Simulation summary

Calculations on the 121Sb Mössbauer spectrum of ZrSb (Cmcm, orthorhombic) with r2SCAN yield a mean isomer shift against InSb of 1.04 mm/s.
Calculations on LaCoPdAs2 (P4/nmm) with r2SCAN yield a states at the Fermi level per eV per atom of its element (La 5d) of 0.29, a states at the Fermi level per eV per atom of its element (La 4f) of 0.083, a states at the Fermi level per eV per atom of its element (Co 3d) of 0.60, a states at the Fermi level per eV per atom of its element (Pd 4d) of 0.34, a states at the Fermi level per eV per atom of its element (As 4s) of 0.029 and a states at the Fermi level per eV per atom of its element (As 4p) of 0.26.
Calculations on Al12Si (Im-3) with r2SCAN yield a unscreened plasma energy of free electrons of 7.93 eV, a lowest plasmon of 16.05 eV, a plasmonic quality −ε1/ε2 at 633 nm of 2.8, a sunlight absorbed by an opaque piece of 8 %, a daylight through a 10 nm film of 8 % and a mean interband ε2 from 800 to 2500 nm of 157.
With r2SCAN, we obtain for Cr2AgYO8 (I-4m2, tetragonal) a mean electron mass of 1.70 electron masses.
Calculations on ZnPtVTi (F-43m, cubic) with r2SCAN yield a magnetisation of 0.60 T and a spin polarisation at Fermi level of 100 %.
Calculations on GaNi2Ca2 (Immm, orthorhombic) with r2SCAN yield a permittivity at 633 nm (ε1) of -3.4 and a permittivity at 633 nm (ε2) of 14.
With r2SCAN, we obtain for Fe5HfP3 (P2_1/m, monoclinic) a resistivity times mean free path along worst axis of 36.4 ×10⁻¹⁶ Ω m² and a spin polarisation of current of -8 %.
Calculations on LiNa2RbH4 (Cmcm, orthorhombic) with r2SCAN + SOC yield a valence spin splitting of 0.00 meV, a valence spin splitting coefficient α of 0.00 eV Å, a conduction spin splitting of 0.00 meV and a conduction spin splitting coefficient α of 0.00 eV Å.
Calculations on VAuGa (P21/m) with r2SCAN yield a calculated band gap of 0.0 eV.
Calculations on Au2BaGeTe2Se2 (C2, monoclinic) with r2SCAN+rVV10 yield an energy above hull of 83 meV/atom, a cohesive energy of 3.70 eV/atom, a density of 6.99 g/cm³ and a formation energy with spin-orbit coupling of -0.645 eV/atom.
With r2SCAN, we obtain for Ga5Ag (Cmmm, orthorhombic) a states at the Fermi level of 0.35 per eV per atom.
Calculations on La5Ni2Au5 (C2/m) with r2SCAN yield an absorption of a small sphere in water (400 to 700 nm) of 23 μm²/μm³ and an absorption of a small sphere in water (700 to 1350 nm) of 5.6 μm²/μm³.